First-principles data

r²SCAN run on Sc₂MnTeO₈ (Cmmm, orthorhombic), substitutional niobium on the tellurium site, site fraction 1/4 finished: calculated widest gap near the Fermi level = 1.101 eV, calculated gap between filled and empty levels = 0.000 eV
rev-vdW-DF2 run on CaPd₂InGa, (100)-oriented film, thickness t ≈ 9 Å (ordered-cell indices) finished: density of states within about 0.2 eV of the Fermi level = 0.501 states/eV per atom